- silicon contacted by amorphous Ti0.62Si0.38 (sample 1) with In in place of Si at site 4 of plane 3 (4 neighboring Si atoms): r2SCAN (VASP, relaxed, force limit: 0.01, spin orbit: False) impurity segregation energy from the bulk -0.804 eV, electron SBH shift 0.326 eV, extra volume due to the impurity atom 6.92 Å^3
- Si-site P at the junction of amorphous Ti0.50(Si,Ge)0.50 with Si0.5Ge0.5 (wide sample no. 10, plane 3, site no. 1, local environment: 1 Ge, 3 Si): HSE06 + spin-orbit coupling impurity segregation energy from the bulk -0.863 eV, electron SBH shift -0.346 eV